| compound | space group | system | observed | theory | remark | electron affinity (EA) [eV] |
|---|---|---|---|---|---|---|
| ordered PbSe₀.₅Te₀.₅ | R3̄m | (112̄0) face, 4.4 Å film | - | GGA-PBE | - | 3.38 |
| silica (SiO₂) | - | (010)-cut slab, about 9 Å thick, with S for the outermost O | - | DFT-LDA | - | 5.35 |
| Al₄GeO₈ | C2/m | (001) face, 7.6 Å film | - | GGA-PBE | - | 4.90 |
| silver aluminate (AgAlO₂) | Pna2₁ | (010) face, 3.4 Å film | - | GGA-PBE | - | 4.46 |
| GeSiO4 | Cmmm | (100) surface, 9.1 Å film | - | WC | - | 5.30 |
| alpha-SnO | P4/nmm | sheet, 3 layers | SnO (P4/nmm): electron affinity 3.8 eV (printed film about 4 nm thick, UPS) | DFT-LDA | - | 4.13 |
| Sc₂Ge₂S₅ | P3̄m1 | two-dimensional crystal, 1 layer | - | rev-vdW-DF2 | - | 5.19 |
| InGaSbBi | R3m | (112̄0) face, 4.5 Å film | - | DFT-LDA | - | 3.74 |
| rutile hafnium oxide | - | (001) face, 8.0 Å film | HfO2 (phase not stated): electron affinity 2.5 eV | GGA-PBE | - | 2.00 |
| ordered In₀.₅Al₀.₅Se | - | two-dimensional crystal | - | GGA-PBEsol | doubtful | 3.97 |
| cadmium selenide (CdSe) | - | (110)-cut slab, about 13 Å thick, with S for the outermost Se | - | PBE+D4 | - | 4.67 |
| ordered W₀.₅Mo₀.₅Te₂ | Cm | two-dimensional crystal, 3 layers | - | HSE | doubtful | 3.71 |
| rock-salt sodium chloride | Fm3̄m | (110) face, 4.0 Å film | NaCl (rock salt, Fm-3m): electron affinity 0.5 eV (single crystal, from lowering of Na work function at Na colloids in NaCl, photoconductivity versus photoemission threshold) | PBE+D3(BJ) | - | 2.05 |
| Ge3C | R3m | (11-20) surface, 3.6 Å film | - | GGA-PBEsol | - | 4.18 |
| Al2CS | R3m | (11-20) surface, 5.2 Å film | - | GGA-PBE | - | 4.33 |
| germanium diiodide (GeI₂) | R3̄m | two-dimensional crystal, 3 layers | - | PBE0@PBE | - | 3.12 |